First-principles data

At the rev-vdW-DF2 level, the reaction RuO2* → RuO* + O* on Al/Ru-terminated RuAl(110) shows a dTS(Ru-O), breaking bond of 3.00 Å, an absolute value of the transition-state imaginary frequency, frozen slab of 94 1/cm, a q_ads(TS), net Bader charge of -2.26 e and a ZPE correction to the forward barrier of -0.02 eV.